Computed values

Formula  Symmetry  Functional  Result
C28H28Cu2I2N6S2  P-1  r2SCAN+rVV10  formation energy -0.02 eV/atom
In2RhMg8  Immm  r2SCAN meta-GGA  shear modulus 26.4 GPa; Young's modulus 67.1 GPa; Poisson ratio 0.27; density 3.77 g/cm³; hydrostatic bulk modulus 48.9 GPa; universal anisotropy index 1.2
Pt2MnCr  Pmmm  r2SCAN meta-GGA  plasma frequency 3.95 eV; rms Fermi velocity 4.27 ×10⁵ m/s; resistivity times mean free path 15.3 ×10⁻¹⁶ Ω m²; lowest plasma frequency 3.66 eV; highest plasma frequency 4.15 eV; resistivity times mean free path along best axis 14.2 ×10⁻¹⁶ Ω m²
Rb4P2Se6·4H2O  Pnnm  r2SCAN meta-GGA  energy above hull 5 meV/atom; cohesive energy 3.30 eV/atom; density 3.39 g/cm³
Zr4PdGa  I422  r2SCAN meta-GGA  quadrupole coupling size (Pd) 42.6 MHz; highest NQR line (Pd) 12.8 MHz; field gradient Vzz (Ga) 6.24 ×10²¹ V/m²; field gradient's asymmetry (Ga) 0.00; quadrupole coupling size (Ga) 25.8 MHz; highest NQR line (Ga) 12.9 MHz
La2Ru2Ga2B  C2/m  r2SCAN meta-GGA  bulk modulus 78 GPa
Co2PdPt3  P4/mmm  r2SCAN meta-GGA  states at the Fermi level 0.77 per eV per atom
SnTl3Li4  I4/mmm  r2SCAN meta-GGA  mean Bader basin volume (Li) 3.9 Å³; mean Bader basin volume (Tl) 36.5 Å³; mean Bader basin volume (Sn) 40.1 Å³
CuY2Ge2  C2/m  r2SCAN meta-GGA  mean Bader charge (Y) 1.56 e; mean Bader charge (Cu) -0.45 e; mean Bader charge (Ge) -1.34 e
GaNiTe  R-3m  r2SCAN+rVV10  volume 19.2 Å³/atom
C10H5ClF2N2OS  P-1  r2SCAN+rVV10  mean Bader charge (F) -0.69 e
AgCu3  P2_1/m  r2SCAN meta-GGA  states at the Fermi level 0.28 per eV per atom
ZrMnCu4  F-43m  r2SCAN + spin-orbit coupling  orbital moments (spins along a, Zr) -0.006 μB; orbital moments (spins along a, Mn) 0.002 μB; orbital moments (spins along a, Cu) 0.004 μB
Cu6Ni6Sc  Immm  r2SCAN meta-GGA  interband ε2 (0.5 eV) 92; interband ε2 (0.75 eV) 59; interband ε2 (1 eV) 40; interband ε2 (1.25 eV) 31; interband ε2 (1.5 eV) 28; interband ε2 (2 eV) 19
Al2ZnLa3  P-3m1  r2SCAN meta-GGA  mean Bader charge (La) 1.11 e; mean Bader charge (Zn) -0.90 e; mean Bader charge (Al) -1.22 e
Al4Ga3V2  C2/m  r2SCAN meta-GGA  interband ε2 (0.5 eV) 25; interband ε2 (0.75 eV) 21; interband ε2 (1 eV) 23; interband ε2 (1.25 eV) 27; interband ε2 (1.5 eV) 30; interband ε2 (2 eV) 33
Sn2KRb2Cl7  C2/m  r2SCAN+rVV10 shifted to the HSE06 gap  onset of direct absorption at 1 per μm 3.50 eV; calculated onset above band gap 0.06 eV; onset of direct absorption at 10 per μm 3.67 eV; direct absorption at 589 nm 0.00 per μm; efficiency of an ideal solar cell 0.5 μm thick by direct absorption 1.2 %
Pd2Sr3Sb4  C2/m  r2SCAN+rVV10  interband ε2 (3 eV) 9.8; interband ε2 (5 eV) 7.7
BiGaBa2As  P2_1/m  r2SCAN+rVV10  absorption of a small sphere in water (400 to 700 nm) 13 μm²/μm³; absorption of a small sphere in water (700 to 1350 nm) 8.0 μm²/μm³
AlHfGe  Cmcm  r2SCAN meta-GGA  nearest neighbours (Al–Al) 2.71 Å; nearest neighbours (Hf–Ge) 2.73 Å
Mo8NbTa2  C2/m  r2SCAN meta-GGA  elastic constant (C11) 439 GPa; elastic constant (C12) 154 GPa; elastic constant (C13) 163 GPa; elastic constant (C22) 448 GPa; elastic constant (C23) 155 GPa; elastic constant (C33) 438 GPa
Nb2Cs3Br9  P6_3/mmc  r2SCAN+rVV10  energy above hull 0.0 meV/atom; cohesive energy 3.65 eV/atom; density 4.67 g/cm³
Fe2NbAl  P4/mmm  r2SCAN meta-GGA  nearest neighbours (Fe–Al) 2.60 Å; nearest neighbours (Fe–Nb) 2.60 Å
Zn2Pd3Ba  P6/mmm  r2SCAN meta-GGA  states at the Fermi level per eV per atom of its element (Ba 5d) 0.38; states at the Fermi level per eV per atom of its element (Pd 4d) 0.10; states at the Fermi level per eV per atom of its element (Zn 3d) 0.006